Calculated properties

1. free pair of neutral barium and bismuth atoms, lowest electronic state found, spin-unrestricted: scalar-relativistic r²SCAN expectation value of S² (2.6 Å apart) 0.76, expectation value of S² (2.8 Å apart) 0.76
2. Y,Nb-codoped polar orthorhombic HfO2 (Pca2₁) with 3.12% Y and 3.12% Nb on the cation sites, stress-free, one quasi-random Hf30YNbO64 cell: r²SCAN+rVV10 (remark: not checked against measurements) Hill bulk modulus 224 GPa, Hill shear modulus 119 GPa
3. gaseous CMe4, name: neopentane: binary-encounter-Bethe (BEB) theory on Hartree-Fock orbitals with an ωB97M-V threshold peak total electron-impact ionization cross section 14.1 Å²
4. bare Cu2O(111) surface, ordered monolayer of the amine C10H6F17N (R-NH2 → RNH2*, R = 1H,1H,2H,2H-perfluorodecyl), 3.23 molecules per nm², 1 per cell: r²SCAN+rVV10 on rev-vdW-DF2 geometries (remark: this kind of calculation missed its lab check; such changes were mostly too negative; a non-stoichiometric surface may be more stable; includes a rearrangement of the surface) change in work function on coating (the step in the vacuum level, with no band bending) -1.81 eV
5. O-vacancy defect in a-In-Ga-Zn-O of metal composition In:Ga:Zn = 5:1:6 (atomic), 162-atom sample no. 4, Fermi level at the conduction band minimum, against ½O2: DD-PBE0 (remark: a learned potential made the glass; not checked against measurements; corrected for the glass's own relaxation) formation energy at the most stable site (charge +2) 2.82 eV, formation energy at the most stable site (charge 0) 2.79 eV
6. epitaxial Ta strained to the in-plane lattice of Fe(100): DFT-PBEsol (remark: the same calculation in r2SCAN+rVV10 missed its lab check on wetting) energy per atom to add monolayer 1 from the unstrained bulk metal (negative if it wets) -0.05 eV, energy per atom to add monolayer 2 from the unstrained bulk metal 0.09 eV, energy per atom to add monolayer 3 from the unstrained bulk metal 0.18 eV, change in surface energy from the first monolayer, against the bulk metal -0.11 J/m², binding energy per atom of the first monolayer against free atoms (positive if bound) 8.98 eV, energy per atom to bury the first monolayer under the substrate's top layer 0.09 eV
7. CH5N binding to [In(H2O)6]³⁺ in water (giving [In(CH5N)(H2O)5]³⁺ + H2O), ligand, in any protonation state: methylamine: r²SCAN-D4/SMD//B3LYP-D4 with no outer waters (remark: the same calculation in ωB97M-V/SMD missed its lab check; the method's mean absolute error on like measurements is 8.8 log units) log10 of the binding constant at 25 °C 6.8
8. wolfram in Im-3m, interstitial helium atom at the 1/2⟨111⟩ screw dislocation, Burgers vector 1/2⟨111⟩, line along ⟨111⟩, one defect per 8.2 Å of line: RPBE on PBEsol geometries (remark: the same calculation in r2SCAN missed its lab check) binding energy to the dislocation (positive if they attract) 1.36 eV
9. the gas-phase dissociation ZnCl(OPh)⁻ → Zn(OPh) + Cl⁻: ωB97M-V//ωB97X-D3(BJ) (remark: not checked against measurements) dissociation energy at 0 K 2.06 eV
10. diamond cubic elemental silicon, N interstitial defect (N_{i}), charge 0, spin 1/2, about Cs symmetry, nucleus: N with 3 Si at 1.73 to 1.78 Å, part of the defect, 1.73 Å from the atom with the most spin: DFT-HSE06 (remark: rough, as it's sensitive to the k-mesh) principal ¹⁴N hyperfine value (smallest in size) 4.08 MHz, principal ¹⁴N hyperfine value (middle in size) 4.27 MHz, principal ¹⁴N hyperfine value (largest in size) 7.47 MHz, core-polarization part of the isotropic ¹⁴N hyperfine coupling -0.69 MHz
11. amorphous InGaZnO4 of low density (4.75 g/cm³), Ga atom (bonded to 4 O at 1.84 to 1.95 Å), defect-free, quenched sample 5: LAK on r²SCAN geometries (remark: such values missed their lab check; a learned potential made the glass) quadrupole coupling C_Q of ⁷¹Ga 35.3 MHz
12. MoCl4 adsorbed on Si-terminated Mo3Si(110): rev-vdW-DF2 (remark: this method missed its lab check on binding energies) harmonic free energy of adsorption at 10 Pa (200 °C) -1.80 eV, harmonic free energy of adsorption at 10 Pa (300 °C) -1.51 eV, harmonic free energy of adsorption at 10 Pa (400 °C) -1.21 eV
13. the gas-phase dissociation GeMe2I2 → GeMe2I + I: PBE0-D3(BJ)//ωB97X-D3(BJ) (remark: not checked against measurements) bond dissociation energy at 0 K 2.92 eV
14. Te-doped Si3Ge (P-4m2, 1.5×10²¹ cm⁻³, 12.5% of Ge sites substituted), ordered alloy, periodic array of neutral dopants, at the undoped r2SCAN lattice, no spin-orbit coupling: TASK on r²SCAN geometries (remark: the same calculation in HSE06 missed its lab check) optical effective mass along c (undoped host with as many electrons in rigid bands) 0.516 m_e, optical effective mass perpendicular to c (undoped host with as many electrons in rigid bands) 0.430 m_e
15. the reaction Ru(chd)(CO)* → Ru(chd)* + CO* on Al-terminated RuAl(100), chd: 1,3-cyclohexadiene: harmonic transition-state theory on r²SCAN+rVV10//rev-vdW-DF2 (remark: the same calculation in rev-vdW-DF2 missed its lab check on barriers; the saddle has no imaginary mode on a rigid slab) log10 of the forward rate constant in s⁻¹ (200 °C) -6.3, log10 of the forward rate constant in s⁻¹ (300 °C) -3.1, log10 of the forward rate constant in s⁻¹ (400 °C) -0.8, log10 of the backward rate constant in s⁻¹ (300 °C, per site at unit coverages) 7.2
16. wurtzite-structure AlN containing 8.33 at.% magnesium and 8.33 at.% hafnium relative to total cations, (0001) film at +2% biaxial strain, one quasi-random Al40Mg4Hf4N48 cell, single domain: r²SCAN+rVV10 (remark: this method missed its lab check) piezoelectric constant d33,f of a clamped film (along its normal) 9.91 pm/V
17. wurtzite BeO in P63mc, C on Be's site, charge -4, C relaxed off the site, like an interstitial beside a vacancy, no free-carrier scattering, averaged over directions: HSE06 (partly with r²SCAN force constants) + T-matrix and Boltzmann transport (remark: the same calculation in r2SCAN missed its lab check on dopants that give free carriers; the defect's scattering is probably a little low) lattice thermal conductivity at 300 K (1e17 defects/cm³) 381 W/(m K), lattice thermal conductivity at 300 K (1e18 defects/cm³) 367 W/(m K), lattice thermal conductivity at 300 K (1e19 defects/cm³) 272 W/(m K), lattice thermal conductivity at 300 K (1e20 defects/cm³) 95.5 W/(m K), lattice thermal conductivity at 300 K (1e21 defects/cm³) 24.3 W/(m K)
18. a-Si3N4 surface bearing 4.3 NH2 groups and 4.3 NH groups per nm², tetrakis(dimethylamido)molybdenum adsorbed, 1.16 nm² cell, gas at 10 Pa: transition-state theory on optB88-vdW//r²SCAN+rVV10 (remark: not checked against measurements; one patch of a glass that a learned potential made; the reference surface relaxed to a lower form; the slab has a lower form) log10 of the equilibrium fractional coverage by the intact molecule, ignoring reactions (250 °C) -5.5
19. an isolated pair of neutral Si and Ga atoms, lowest electronic state found, head-on collision, by centre-of-mass energy: scalar-relativistic CCSD(T) (remark: not checked against measurements) distance of closest approach (at 3000 eV) 0.3152 Å
20. aqueous-phase scission of the indium–nitrogen bond in In(OH)F(H2O)-NHIn(OH)2(H2O) (a molecular model for InN) by the HF2⁻ ion, 3 further explicit waters, etchant at 1 mol/L, an alternative to the lowest path found, a path on which the metal first binds the new group: ωB97M-V/C-PCM//B3LYP-D4 (remark: this method missed its lab check; the metal has fewer neighbors than in many solids, so may react far more easily than its film; the metal may hold too few waters; ωB97M-V's barriers on metals are below measured ones; forms with a further bridge, which can be much lower, were left out) Gibbs energy barrier at 25 °C (largest rise from the reactants or any minimum reached first) 80.3 kJ/mol
21. a-In–Ga–Zn–O with cation ratio In:Ga:Zn = 1:1:2, O vacancy holding two H (charge +1; as two H on metals; the missing O was bonded to 1 Ga and 2 Zn; nearest metals Ga at 1.9 Å, Zn at 2.0 Å, Zn at 2.2 Å, Zn at 3.2 Å and Ga at 3.3 Å): DFT-HSE06 (remark: not checked against measurements; a learned potential made the glass; the structure isn't a minimum in HSE06) energy relative to the mean of the two neighbouring charge states (positive if this form is never stable) 2.52 eV
22. dinickel silicide in Pnma, Si randomly substituted for Ni, 6.2 per 100 lattice sites, or 9% of the Ni sites: DFT-PBEsol density 7.14 g/cm³, volume change from the perfect crystal with as many sites (uncertain by 0.5 points or more) 2.4 %
23. the reaction CH3CCH* → CH3CC* + H* on Al/Co-terminated CoAl(110): harmonic transition-state theory on RPBE//rev-vdW-DF2 log10 of the forward rate constant in s⁻¹ (200 °C) 5.4, log10 of the forward rate constant in s⁻¹ (300 °C) 6.9, log10 of the forward rate constant in s⁻¹ (400 °C) 8.0, log10 of the backward rate constant in s⁻¹ (300 °C, per site at unit coverages) 5.4, log10 of the reaction probability per collision from the gas (300 °C) 0.0
24. LaIr3Ge2 in P6/mmm, r2SCAN structure: PBEsol + Boltzmann transport with a constant mean free path (remark: not checked against measurements) transverse orbital magnetoresistance Δρ/ρ (averaged over three axes, with field times mean free path at 100 T nm) 2.1 %, transverse orbital magnetoresistance Δρ/ρ (averaged over three axes, with field times mean free path at 1000 T nm) 33 %, longitudinal orbital magnetoresistance Δρ/ρ (averaged over three axes, with field times mean free path at 100 T nm) 0.63 %, longitudinal orbital magnetoresistance Δρ/ρ (averaged over three axes, with field times mean free path at 1000 T nm) 11 %
25. amorphous In-Ga-Zn oxide (In:Ga:Zn = 1:4:1), O atom (bonded to 1 In and 3 Ga; 3.09 Å from the defect) at an O vacancy holding two H (charge +2; as one H on metal and a hydroxyl; the missing O was bonded to 1 In and 2 Ga; nearest metals Ga at 1.6 Å, Ga at 2.0 Å, In at 2.6 Å, Ga at 3.2 Å and Ga at 3.3 Å): DFT-r2SCAN (remark: not checked against measurements; a learned potential made the glass; without the cell's charged background, about 0.2 eV higher per unit of positive charge; with the core hole its sign may differ) initial-state O 1s binding-energy shift (relative to its element's mean in the defect-free film) 0.10 eV, initial-state O 1s binding-energy shift (relative to the same atom without the defect) -0.04 eV
26. gas-phase reaction FeCpMe(CO)2 → FeMe(CO)2 + Cp: PBE0-D3(BJ) shortest Fe-C distance to the leaving ligand in the reactant 2.091 Å, longest Fe-C distance to the leaving ligand in the reactant 2.100 Å, total Wiberg-Mayer bond order to the leaving ligand 1.23, Bader charge on the leaving ligand in the reactant -0.22 e, electronic dissociation energy to unrelaxed fragments 503 kJ/mol
27. cubic diamond (carbon), O-vacancy complex (Va_{C}–O_{C}), charge 0, spin 1, about C3v symmetry, nucleus: C with 4 C at 1.54 to 1.55 Å, 2.45 Å from the atom with the most spin, mean of 6 alike: DFT-HSE06 isotropic ¹³C hyperfine coupling a 14.1 MHz, axial ¹³C hyperfine coupling b (A∥ = a + 2b) 1.95 MHz, net spin on the atom (in its Voronoi cell) 0.030 electrons, net s spin on the atom (in its PAW sphere) 0.004 electrons, net p spin on the atom (in its PAW sphere) 0.018 electrons
28. O-vacancy defect in a-In-Ga-Zn-O of metal composition In:Ga:Zn = 3:1:2 (atomic), 168-atom sample no. 7, Fermi level at the conduction band minimum, against ½O2: HISS (remark: a learned potential made the glass; not checked against measurements) formation energy at the most stable site (charge +2) 2.11 eV, formation energy at the most stable site (charge 0) 2.98 eV
29. amorphous In-Zn oxide (In:Zn = 1:5), Zn atom (with a share of the trapped electrons; neighbours O at 1.91, 1.97 and 2.32 Å; nearest metal Zn at 2.48 Å; 4.25 Å from the defect) at interstitial H (charge -1; as a hydroxyl; nearest metals Zn at 2.4 Å, Zn at 2.5 Å, In at 2.6 Å, Zn at 2.7 Å and In at 2.9 Å): LAK on r²SCAN geometries (remark: such values missed their lab check; a learned potential made the glass; it may ionize in a larger cell; metals trap two of the electrons, and in HSE06 such forms are almost never as stable as charge +1) quadrupole coupling C_Q of ⁶⁷Zn 33.5 MHz, field-gradient asymmetry η 0.40
30. the gas-phase dissociative ionization e⁻ + Ge(O)H → GeH + O⁺ + 2 e⁻: ωB97M-V//ωB97X-D3(BJ) (remark: not checked against measurements) thermochemical threshold energy at 0 K 18.21 eV
31. zinc-blende ZnSe, P incorporated on the Zn sublattice (P_{Zn}): DFT-HSE06 (remark: a charge may not be stable) highest stable charge 3 e
32. gas-phase ion-pair formation e⁻ + AlCl3(NCMe) → AlCl2(NCMe)⁺ + Cl⁻ + e⁻, NCMe: acetonitrile: PBE0-D3(BJ)//ωB97X-D3(BJ) (remark: not checked against measurements) thermochemical threshold energy at 0 K 7.43 eV